| Crystal | Symmetry | System | Functional | Remark | Substitution energy E$_{sub}$ [eV] |
|---|---|---|---|---|---|
| Cu4TeSe5 | Pmmn | As substituting for Se (next to 4 Cu), 1 in 20 | HSE06 hybrid DFT | doubtful: it includes the strain energy of another functional's geometry | 0.77 |
| BaZrO$_{3}$ | I4/mcm | C substituting for O (6-fold site), 1 in 24 | DFT (PBEsol) | - | 9.10 |
| GaAl$_{7}$P$_{8}$ | P$\bar{4}$2m | Si substituting for Al (site 2 of 4), 1 in 14 | r2SCAN+D3(BJ)-ATM | - | 1.97 |
| ε-TaN | P$\bar{6}$2m | Bi substituting for Ta (6-fold site), 1 in 18 | r2SCAN-L | doubtful: it includes the strain energy of another functional's geometry | 7.30 |
| Ti$_{2}$Pt$_{2}$Pd | P4/mbm | Ni substituting for Pt, 1 in 12 | DFT (PBEsol) | - | 0.67 |
| TaNb$_{4}$Si$_{3}$ | C2/c | In substituting for Si (next to 8 Nb and 2 Si), 1 in 12 | DFT (PBEsol) | - | 2.93 |
| Ti$_{6}$O | C2/m | P substituting for O, 1 in 4 | r2SCAN meta-GGA | - | 4.98 |
| NiZnAl$_{4}$ | Fddd | Sn substituting for Al, 1 in 16 | SevenNet-0 (machine-learned potential) | - | 0.42 |
| TiAl3-type Pd3In | I4/mmm | Re substituting for Pd (site 2 of 2), 1 in 24 | HSE06 hybrid DFT | doubtful: it includes the strain energy of another functional's geometry | 3.27 |
| Fe7Co2PtNi4 | P2/m | Pd substituting for Co, 1 in 4 | r2SCAN+rVV10 | doubtful: it includes the strain energy of another functional's geometry | 0.00 |
| Ti$_{4}$Pt$_{3}$NiGe$_{4}$ | Amm2 | P substituting for Ge (next to 4 Pt), 1 in 8 | PET-MAD-S 1.6 (machine-learned potential) | - | -0.23 |
| 15R-SiC | R3m | O substituting for C (site 2 of 5), 1 in 35 | r2SCAN meta-GGA | - | 0.67 |